When B (phase not stated) is measured, the band gap is 1.6 eV (298 K, indirect). Within GLLB-SC, alpha-B [R-3m] is found to have a theoretical Eg of 1.84 eV. Within DFT-LDA, Mo3WSe3Te5 [P3m1] (+3.38% [1-100]/[0001] shear strain) is found to have an effective mass of electrons of 0.47 m_e. Within GGA-PBE, BaNi2GeSn [I4mm] (uniaxial strain ε = +1% along [110]) is found to have a cell parameter a of 4.408 Å, a length of lattice vector c of 11.47 Å, a ρ_calc of 6.649 g cm⁻³, an average nearest-neighbor distance ⟨dNN⟩ of 2.627 Å, a shortest Ba–X distance (X in the first shell) of 3.469 Å and a longest center-to-vertex distance in the Ba coordination polyhedron of 4.408 Å. Within GGA-PBEsol, GeMoO5 [Pmn2_1] (ε = +3% along [010], all other strain components zero) (remark: doubtful) is found to have a strain energy per atom of 12.71 meV atom⁻¹.